First-principles data

ordered Cs<sub>0.2</sub>K<sub>0.8</sub>Br (space group Immm, No. 71), temperature: 300
functional: PET-OMAD, anharmonic (SCPH), static frequency at 300 K (on a structure that the potential relaxed and DFT didn't)
static frequency of the lowest Γ-point optical phonon at room temperature from SCPH with a machine-learned potential: 29 cm-1

HeCoF<sub>3</sub> (space group I4/mcm, No. 140), temperature: 300
functional: PET-OMat, anharmonic (SCPH), static frequency at 300 K, on a structure that the potential relaxed and DFT didn't
static frequency of the lowest Γ-point optical phonon at room temperature from SCPH with a machine-learned potential: 48 cm-1